Simulation summary

Crystal, Space group, System, Method, Remark, Result
Co₃AuAl₄, "P3m1, no. 156", -, rVV10, without LO-TO splitting, highest zone-center phonon frequency 344 cm-1
Al₂SSe₂, "Cc, no. 9", -, PBEsol, doubtful, hole mass (harmonic mean over directions) 0.745 m_e
WO₃, "Pbcn, no. 60", at 4 gigapascals, HSE06, doubtful: the result may have an error that comes from the set-up or the analysis, hole mass (harmonic mean over directions) 1.838 m_e
Mn₃Fe₃Co₂Ni₂, "P4mm, no. 99", "-2.25% biaxial strain in (001), no Poisson relaxation", PBEsol, doubtful, mean distance to the nearest neighbour 2.380 Å; shortest distance from Ni to its first shell of neighbours 2.380 Å; longest distance from Ni to its first shell of neighbours 2.468 Å
TaSn₂Pt₂Se₁₀, "P3̄m1, no. 164", -0.8% uniaxial deformation along [11̄00], LDA, -, computed band gap 0.0 eV
BaAl₄O₇, "C2/c, no. 15", -, HSE06, -, lattice constant a 13.22 Å; lattice constant b 9.236 Å; lattice constant c 5.618 Å; density 3.576 g/cm³; mean distance to the nearest neighbour 1.826 Å; β of the conventional cell 104.7 °
Ti5Ge3C, P63/mcm, -, r2SCAN, -, density 5.997 g/cm³; mean distance to the nearest neighbour 2.428 Å; lattice constant a 7.536 Å; lattice constant c 5.284 Å; mean distance from the C site to its 6 nearest neighbours 2.158 Å
SrGeSb₂O₈, "C2/m, no. 12", -, LAK, doubtful, hole mass (harmonic mean over directions) 2.312 m_e
Cu₂CdGeTe₄, "P1, no. 1", -, MACE-MPA-0 (machine-learned potential), -, volume 30 Å³/atom
CsTlRuCl6, F-43m, -, PBEsol, -, density of states within about 0.2 eV of the Fermi level 0.679 states/eV per atom; spin polarisation near the Fermi level -99.96 %; largest spin moment on one atom 1.349 μB
Bi-IV, -, -, HSE06, -, density of states within about 0.2 eV of the Fermi level 0.457 states/eV per atom
CuS, "P6₃/mmc, no. 194", -, TM, -, density of states within about 0.2 eV of the Fermi level 0.724 states/eV per atom; mean Fermi velocity 4.518 10⁵ m/s